DFT results

Crystal; Case; Functional; Remark; Initial-state shift in O 1s core-electron binding energy (ΔCEBE) from its perfect-crystal value, for a single atom 1.9 Å from the defect center [eV]; Initial-state shift in O 1s core-electron binding energy (ΔCEBE) from its perfect-crystal value, for a single atom 2.0 Å from the defect center [eV]; Initial-state shift in O 1s core-electron binding energy (ΔCEBE) from its perfect-crystal value, for a single atom 2.2 Å from the defect center [eV]; Initial-state shift in O 1s core-electron binding energy (ΔCEBE) from its perfect-crystal value, for a single atom 2.3 Å from the defect center [eV]; Initial-state O 1s ΔBE referenced to the defect-free host (1 atom, distance to defect center 2.9 Å, algebraic minimum over 2 nonequivalent sites at that distance) [eV]; Initial-state O 1s core-level binding energy shift relative to the pristine crystal for an atom 2.9 Å from the defect center (higher value of 2 inequivalent site types at that distance) [eV]
monoclinic hafnium dioxide; Ti_Hf-V_O complex, +2 charge state, on the oxygen site with 3 hafnium neighbors between 2.04 and 2.14 Å; r2SCAN meta-GGA; such values missed their lab check; 0.81; 0.89; 0.59; 0.31; 0.59; 0.89